tetragonal perovskite SrZrO3 by LDA (remark: doubtful: it includes the strain energy of another functional's geometry) -> energy relative to the Cmcm phase 3.15 meV atom⁻¹
cubic perovskite CaTiO3, optimized from a Cmmm geometry by r2SCAN -> energy relative to the Cmcm phase 51.39 meV atom⁻¹
rock-salt PbSe (Fm-3m) by PET-MAD-S 1.6 (machine-learned potential) (remark: doubtful: it includes the strain energy of another functional's geometry) -> energy relative to the Cmcm phase -40.26 meV atom⁻¹
perovskite CdVO3 by MACE-MPA-0 (machine-learned potential) -> energy relative to the Cmcm phase 22.32 meV atom⁻¹
cubic Ag1 Nb1 O3 (#221) by PBEsol -> energy relative to the Cmcm phase 31.07 meV atom⁻¹
InI (P63/mmc) by PET-OMAD-S (machine-learned potential) -> energy relative to the Cmcm phase 124.6 meV atom⁻¹
MgTi2O5 (Pmmn) by AM05 -> energy relative to the Cmcm phase 130.4 meV atom⁻¹
cubic Si1 Y1 (#225) by SevenNet-0 (machine-learned potential) -> energy relative to the Cmcm phase 436.1 meV atom⁻¹
cubic Au1 O2 (#225) by MACE-MPA-0 (machine-learned potential) (remark: doubtful: it includes the strain energy of another functional's geometry) -> energy relative to the Cmcm phase 130.4 meV atom⁻¹
orthorhombic H1 Na1 O1 (#57) by PBE+D3 -> energy relative to the Cmcm phase -13.58 meV atom⁻¹
scheelite-type BaWO4 (I41/a) by r2SCAN (remark: doubtful) -> energy relative to the Cmcm phase -93.01 meV atom⁻¹
SnTe (Pnma) by rev-vdW-DF2 -> energy relative to the Cmcm phase -3.80 meV atom⁻¹
monoclinic Ag2 S1 (#11) by PET-OMat-S (machine-learned potential) -> energy relative to the Cmcm phase 0.00 meV atom⁻¹
beta-quartz SiO2 by MACE-MPA-0 (machine-learned potential) -> energy relative to the Cmcm phase 2.20 meV atom⁻¹
alpha-MoO3 (#62) by rev-vdW-DF2 -> energy relative to the Cmcm phase -17.60 meV atom⁻¹
CsCl-type TlI by LDA (remark: doubtful: it includes the strain energy of another functional's geometry) -> energy relative to the Cmcm phase 20.28 meV atom⁻¹